Calculated properties

NaH (sodium hydride) [Fm-3m, No. 225]
functional: LDA
heat of formation: -0.30 eV atom⁻¹
expt.: formation enthalpy -13.7 kcal/mol (rock-salt, 298 K)

KEuGeS4 [P21]
functional: optB86b-vdW
heat of formation: -1.20 eV atom⁻¹

PtHg2 [P4/mmm]
functional: LAK
heat of formation: 0.16 eV atom⁻¹
expt.: formation enthalpy -5.5 kcal/mol

Ba1 O11 V6 [P63/mmc, No. 194]
functional: optB88-vdW
heat of formation: -2.72 eV atom⁻¹

alpha-Ta5Si3 [I4/mcm]
functional: vdW-DF-cx
heat of formation: -0.63 eV atom⁻¹
expt.: formation enthalpy -335 kJ/mol (298 K)

In2 S6 Zn3 [P3m1, No. 156]
functional: BEEF-vdW
heat of formation: -0.65 eV atom⁻¹

Na2SiO3 (sodium metasilicate) [Cmc21, No. 36]
functional: revTPSS
heat of formation: -2.37 eV atom⁻¹
expt.: formation enthalpy -383.91 kcal/mol (298 K)

B2 thallium chloride
functional: HSEsol
heat of formation: -1.01 eV atom⁻¹
expt.: formation enthalpy -204 kJ/mol (CsCl type)